Calculations on the AsN9(011) surface (space group P21/c) with r2SCAN+rVV10 yield an electron affinity χ from a semilocal functional of 3.71 eV and an IE (semilocal DFT) of 7.20 eV.